Computed values

| Formula | Space group | System | Functional | Remark | Result |
|---|---|---|---|---|---|
| B2 ScAg | Pm-3m | (111) surface, terminated by Ag over Sc and, on the other side, terminated by Sc over Ag | r²SCAN | - | average surface energy 1.37 J/m^2; mean direction-averaged surface stress (tensile positive) 0.8 N/m |
| vanadium fluorophosphate | P-1 | (011) surface, terminated by O over F and PO, from the bulk band edges | r2SCAN+U | - | VBM depth below vacuum 7.60 eV |
| ZrSi$_{2}$O$_{6}$ | C2/c | zirconium vacancy, at the chemical potential limit most favorable to the defect | r2SCAN with HSE06 band edges | further charges may be stable | defect formation energy at the valence band maximum (q = +1) 5.92 eV; defect formation energy at the valence band maximum (q = 0) 7.42 eV; defect formation energy at the valence band maximum (q = -1) 9.76 eV; defect formation energy at the valence band maximum (q = -2) 12.59 eV; defect formation energy at the valence band maximum (q = -3) 16.15 eV; defect formation energy at the valence band maximum (q = -4) 20.22 eV |
| Ba$_{2}$Ge$_{2}$Te$_{5}$ | Pna2$_{1}$ | barium vacancy, at (0.18, 0.06, 0.48) on Wyckoff site 4a, growth optimized to form this defect | r2SCAN+rVV10 with HSE06 band edges | further charges may be stable | formation energy (E$_{F}$ = E$_{g}$/2) 1.08 eV |
| TiSe3 | P21/m | (100) surface, ending in Se over Se and Ti, from the bulk band edges | HSE | - | VBM depth below vacuum 4.91 eV |
| MnCoGa$_{2}$ | P4/mmm | (001) surface, terminated by half a layer of Mn over Ga | r²SCAN | - | isotropic surface stress f (tensile positive) -0.9 N/m |
| HfSiO4 | I41/amd | interstitial N | r2SCAN with HSE06 band edges | - | no. of unpaired electrons for defect charge +5 0.00; no. of unpaired electrons for defect charge +4 1; no. of unpaired electrons for defect charge +3 0.00; no. of unpaired electrons for defect charge +1 0.00; no. of unpaired electrons for defect charge 0 1; no. of unpaired electrons for defect charge -1 0.00 |
| Mg$_{2}$NiIr$_{5}$B$_{2}$ | P4/mbm | (110) surface, terminated by 2 Ni over MgIr$_{2}$ | r²SCAN | - | work function Φ 4.36 eV |